Simulation summary

According to GGA-PBEsol, tetragonal Be2Mg2SeTe3 (space group P-4m2) (constrained to the Be2Mg2STe3 lattice) has a minimum optical phonon frequency ω_min at the Γ point (imaginary modes negative) of 22.12 cm-1.

At the PET-MAD-S 1.6 (machine-learned potential) level, tetragonal RbK2H2F (space group I4/mmm) shows a minimum optical phonon frequency ω_min at the Γ point (imaginary modes negative) of 63.81 cm-1.

According to PET-OMAD-S (machine-learned potential), orthorhombic HfNbTi2N4 (space group Cmmm) has a minimum optical phonon frequency ω_min at the Γ point (imaginary modes negative) of -131.0 cm-1.

According to GGA-PBEsol, tetragonal MoVCu2Ge4 (space group P4mm) has a minimum optical phonon frequency ω_min at the Γ point (imaginary modes negative) of 101.5 cm-1, a c-axis resistivity due to electron-phonon scattering at 300 K of 164.1 micro-ohm cm, an electron-phonon interaction constant lambda of 0.683 and an electronic mean free path ℓ at 300 K of 2.293 nm.

According to GGA-PBEsol, orthorhombic SnZn4S5 (space group Imm2) (constrained to the SnZn4Se5 lattice) has a minimum optical phonon frequency ω_min at the Γ point (imaginary modes negative) of -93.13 cm-1.

At the GGA-PBEsol level, trigonal ZnNbF6 (space group P312) (under 10 GPa pressure) shows a minimum optical phonon frequency ω_min at the Γ point (imaginary modes negative) of 108.2 cm-1.

At the SevenNet-0+D3(BJ) (machine-learned potential) level, trigonal BaAl2SnO6 (space group P-3m1) shows a minimum optical phonon frequency ω_min at the Γ point (imaginary modes negative) of 77.88 cm-1.

According to r²SCAN, trigonal Be3Zn3S5Se (space group P3m1) (-1% (0001) biaxial strain) has a minimum optical phonon frequency ω_min at the Γ point (imaginary modes negative) of 47.55 cm-1, a direction-averaged optical dielectric constant of 5.350, an isotropically averaged refractive index n(λ → ∞) of 2.313 and a birefringence Δn (ne − no) of 0.046.

At the GGA-PBEsol level, rhombohedral BiFeO3 (space group R3c) (-2% (0001) biaxial strain) shows a minimum optical phonon frequency ω_min at the Γ point (imaginary modes negative) of 96.17 cm-1.

According to SevenNet-0+D3(BJ) (machine-learned potential), rhombohedral MgCd2Zn2O5 (space group R3m) has a minimum optical phonon frequency ω_min at the Γ point (imaginary modes negative) of 36.70 cm-1.

According to MACE-MPA-0 (machine-learned potential), tetragonal BaNiRhP2 (space group I-4m2) has a minimum optical phonon frequency ω_min at the Γ point (imaginary modes negative) of 68.85 cm-1.

At the GGA-PBEsol level, trigonal Mg2Hg2SSe3 (space group P3m1) (-1% (10-10) biaxial strain) shows a minimum optical phonon frequency ω_min at the Γ point (imaginary modes negative) of 18.59 cm-1.